DFT (PBEsol) run on Pb5Si6 (C2/c), under 6 GPa pressure finished: theoretical band gap = 0.0 eV
vdW-DF-C09 run on KRbPt2O3 (R-3m) (remark: doubtful: the gap is so narrow that the bands may be crossed or inverted) finished: theoretical band gap = 0.0 eV
HSE06@PBE run on zinc-blende ZnS (F-43m), biaxially strained by -0.75% in the (110) plane finished: theoretical band gap = 3.4 eV [measured: unstrained ZnS (zincblende, F-43m): band gap 3.7 eV (300 K)]
DFT (PBEsol) run on MoNb7N8 (Pmmm) finished: theoretical band gap = 0.0 eV
DFT (PBEsol) run on Sc3AlO6 (Cm) finished: theoretical band gap = 4.2 eV
GW (G0W0@LDA) run on 2H-WSe2, biaxially strained by -2% in the (0001) plane (remark: doubtful) finished: theoretical band gap = 1.3 eV [measured: unstrained WSe2 (P63/mmc): band gap 1.22 eV (indirect)]
DFT (PBE) run on Zn2SeTe (Pm) finished: theoretical band gap = 1.2 eV [measured: ZnSe0.5Te0.5 (alloy, F-43m): band gap 2.12 eV]
DFT (PBEsol) run on Ce3In (Pm-3m), +1.5% equibiaxial strain in (110), other strain components zero finished: theoretical band gap = 0.0 eV [measured: unstrained Ce3In (Cu3Au type, Pm-3m): band gap 0 eV (a metal, no gap)]